{"compound": "amorphous SiO2 with 4.1 OH per nm²", "system": "etch step (*O)2SiF2 + H2O(g) + H2O(g) → (*O)SiF2(OH) + *OH + H2O(g) (H2O breaking the Si-O back bond, with a second H2O as the proton's relay; once the site has reacted with 1 HF), at the Si that starts bonded to F at 1.57, F at 1.58, O at 1.60 and O at 1.61 Å, whose 1.61 Å bond breaks, 1.45 nm² cell", "method": "HSE06-D3(BJ)//r2SCAN+rVV10 with a ωB97M-V cluster correction", "remark": "not checked against measurements; one patch of a glass that a learned potential made; one site of one small amorphous model; the surface is metastable, as it has a lower form", "co-adsorption energy of both molecules before reaction (negative if bound) [eV]": -1.37, "reaction energy (from the separated reactants to the separated products) [eV]": -0.45}
{"compound": "Si(111) with one H on each top Si atom", "system": "etch step (*Si)3SiF + HF(g) + H2O(g) → (*Si)2SiF2 + *SiH + H2O(g) (HF breaking the Si-Si back bond, with H2O as the proton's relay), simulation cell with a 1.15 nm² cross-section parallel to the surface", "method": "r2SCAN+rVV10", "remark": "not checked against measurements", "co-adsorption energy of both molecules before reaction (negative if bound) [eV]": -0.81}